| Compound | Space group | Functional | Result |
|---|---|---|---|
| orthorhombic RuV2 | Cmcm | r2SCAN | average Bader charge of V 0.66 e; average Bader charge of Ru -1.31 e |
| orthorhombic ZnAu2Ca2 | Immm | r2SCAN | average Bader charge of Ca 1.39 e; average Bader charge of Au -1.35 e; average Bader charge of Zn -0.09 e |
| triclinic Ac2B4O9 | P-1 | r2SCAN | average Bader charge of Ac 2.37 e; average Bader charge of B 2.43 e; average Bader charge of O -1.61 e |
| orthorhombic C5H9O4PS | Pna2_1 | r²SCAN+rVV10 | average Bader charge of C 0.34 e; average Bader charge of H 0.13 e; average Bader charge of P 3.41 e; average Bader charge of O -1.31 e; average Bader charge of S -1.07 e |
| monoclinic Ni2Hf4S | C2/m | r2SCAN | average Bader charge of Hf 1.28 e; average Bader charge of Ni -1.71 e; average Bader charge of S -1.71 e |
| tetragonal Eu4Sb2O | I4/mmm | r²SCAN+rVV10 | average Bader charge of Eu 1.30 e; average Bader charge of Sb -1.88 e; average Bader charge of O -1.45 e |
| orthorhombic NH4ZrSnF7 | Pmna | r2SCAN | average Bader charge of N -1.16 e; average Bader charge of H 0.51 e; average Bader charge of Zr 2.90 e; average Bader charge of Sn 1.62 e; average Bader charge of F -0.77 e |
| monoclinic YEuSi2O7 | C2 | r2SCAN | average Bader charge of Eu 2.18 e; average Bader charge of Y 2.31 e; average Bader charge of Si 3.33 e; average Bader charge of O -1.59 e |
| orthorhombic Cu9Ni4Sc11 | Cmmm | r2SCAN | average Bader charge of Sc 1.48 e; average Bader charge of Ni -1.33 e; average Bader charge of Cu -1.22 e |
| tetragonal Al4AuCu15 | P4/mmm | r2SCAN | average Bader charge of Cu -0.39 e; average Bader charge of Au -0.60 e; average Bader charge of Al 1.60 e |
| orthorhombic Sr3Se2S | Immm | r²SCAN+rVV10 | average Bader charge of Sr 1.51 e; average Bader charge of Se -1.50 e; average Bader charge of S -1.53 e |
| cubic PdRhSr6Ba2 | Fm-3m | r2SCAN | average Bader charge of Ba 0.25 e; average Bader charge of Sr 0.93 e; average Bader charge of Rh -3.24 e; average Bader charge of Pd -2.60 e |
| LiTlAg2Br6 | R3 | r²SCAN+rVV10 | average Bader charge of Li 0.91 e; average Bader charge of Tl 1.14 e; average Bader charge of Ag 0.54 e; average Bader charge of Br -0.52 e |
| triclinic Fe2CuI6Br2 | P-1 | r²SCAN+U+rVV10 | average Bader charge of Cu 0.54 e; average Bader charge of Fe 1.20 e; average Bader charge of I -0.33 e; average Bader charge of Br -0.47 e |
| rhombohedral Co9ZrY2 | R-3m | r2SCAN | average Bader charge of Y 1.48 e; average Bader charge of Zr 1.61 e; average Bader charge of Co -0.51 e |
| monoclinic CrRaF6 | C2/m | r²SCAN+U | average Bader charge of Ra 1.82 e; average Bader charge of Cr 2.33 e; average Bader charge of F -0.69 e |
| tetragonal RhAsO4 | I4_1md | r2SCAN | average Bader charge of Rh 1.52 e; average Bader charge of As 2.78 e; average Bader charge of O -1.08 e |
| RbGdZnS3 | Cmcm | r²SCAN+rVV10 | average Bader charge of Rb 0.83 e; average Bader charge of Gd 1.93 e; average Bader charge of Zn 0.85 e; average Bader charge of S -1.20 e |
| monoclinic Ta4YbNa3O12 | Pm | r2SCAN | average Bader charge of Na 0.89 e; average Bader charge of Yb 1.76 e; average Bader charge of Ta 2.91 e; average Bader charge of O -1.34 e |
| hexagonal Ga3V2Zr3 | P6_3/mcm | r2SCAN | average Bader charge of Zr 1.12 e; average Bader charge of V 0.62 e; average Bader charge of Ga -1.53 e |
| cubic TcHfBa2O6 | Fm-3m | r2SCAN | average Bader charge of Ba 1.58 e; average Bader charge of Hf 2.64 e; average Bader charge of Tc 2.12 e; average Bader charge of O -1.32 e |
| tetragonal Pd2TiCa | P4/mmm | r2SCAN | average Bader charge of Ca 1.31 e; average Bader charge of Ti 1.50 e; average Bader charge of Pd -1.40 e |
| Fr3Rh2H9 | P63/mmc | r2SCAN | average Bader charge of Fr 0.83 e; average Bader charge of Rh 0.19 e; average Bader charge of H -0.32 e |
| monoclinic BiZnNi | P2_1/m | r2SCAN | average Bader charge of Ni -0.30 e; average Bader charge of Zn 0.16 e; average Bader charge of Bi 0.14 e |
| monoclinic C12H9F6N4P | P2_1 | r²SCAN+rVV10 | average Bader charge of C 0.40 e; average Bader charge of H 0.15 e; average Bader charge of P 4.00 e; average Bader charge of N -1.30 e; average Bader charge of F -0.83 e |
| Fe3Ir2Pt | P4/mmm | r2SCAN | average Bader charge of Fe 0.80 e; average Bader charge of Ir -0.80 e; average Bader charge of Pt -0.79 e |
| CsPa(AsO4)2 | P-3m1 | r2SCAN | average Bader charge of Cs 0.92 e; average Bader charge of Pa 3.14 e; average Bader charge of As 2.84 e; average Bader charge of O -1.22 e |
| La7Y | P-6m2 | r2SCAN | average Bader charge of La 0.00 e; average Bader charge of Y -0.01 e |
| NaInTaCl6 | P-31c | r²SCAN+rVV10 | average Bader charge of Na 0.88 e; average Bader charge of In 0.86 e; average Bader charge of Ta 2.30 e; average Bader charge of Cl -0.67 e |
| cubic Cs3P6N11 | P4_132 | r2SCAN | average Bader charge of Cs 0.85 e; average Bader charge of P 3.63 e; average Bader charge of N -2.21 e |
| monoclinic SrGeAs2 | C2/c | r²SCAN+rVV10 | average Bader charge of Sr 1.46 e; average Bader charge of Ge 0.48 e; average Bader charge of As -0.97 e |
| Sc2RuAu | Fm-3m | r2SCAN | average Bader charge of Sc 1.58 e; average Bader charge of Ru -1.50 e; average Bader charge of Au -1.66 e |